amorphous indium gallium zinc oxide with an atomic ratio of In:Ga:Zn = 10:1:1, O atom (bonded to 2 In and 1 Zn; 3.32 Å from the defect) at an O vacancy (charge +2; the missing O was bonded to 2 In and 1 Ga; nearest metals In at 2.0 Å, In at 2.2 Å, Ga at 2.3 Å, In at 3.6 Å and Zn at 3.8 Å); HSE06 on r²SCAN geometries (remark: such values missed their lab check; a learned potential made the glass; includes a lasting rearrangement of the glass); electric quadrupole coupling constant C_Q of the O-17 nucleus 5.59 MHz
amorphous indium gallium zinc oxide with an atomic ratio of In:Ga:Zn = 2:1:1, O atom (bonded to 1 In, 1 Ga and 1 Zn; 3.10 Å from the defect) at an O vacancy holding one H (charge -1; as H on metal; the missing O was bonded to 3 In and 1 Zn; nearest metals Zn at 1.9 Å, In at 2.2 Å, In at 2.2 Å, In at 2.8 Å and Zn at 3.5 Å); DFT-r2SCAN (remark: such values missed their lab check; a learned potential made the glass; it may ionize in a larger cell; metals trap two of the electrons, and in HSE06 such forms are almost never as stable as charge +1); electric quadrupole coupling constant C_Q of the O-17 nucleus 6.09 MHz; η_Q 0.12
melt-quenched amorphous InGaZnO4 (quench rate 270 K/ps), O atom (bonded to 3 In and 1 Ga at 1.95 to 2.20 Å), melt-quench model no. 1, without defects; DFT-r2SCAN (remark: such values missed their lab check; a learned potential made the glass); electric quadrupole coupling constant C_Q of the O-17 nucleus 1.08 MHz; η_Q 0.52
amorphous indium gallium zinc oxide with an atomic ratio of In:Ga:Zn = 2:3:1, O atom (bonded to 3 In and 1 Zn; 2.85 Å from the defect) at an O vacancy holding one H (charge -1; as H on metal; the missing O was bonded to 1 In and 2 Ga; nearest metals Ga at 2.0 Å, In at 2.1 Å, Ga at 2.2 Å, Ga at 2.6 Å and Ga at 3.4 Å); LAK on r²SCAN geometries (remark: such values missed their lab check; a learned potential made the glass; it may ionize in a larger cell; metals trap two of the electrons, and in HSE06 such forms are almost never as stable as charge +1); electric quadrupole coupling constant C_Q of the O-17 nucleus -1.12 MHz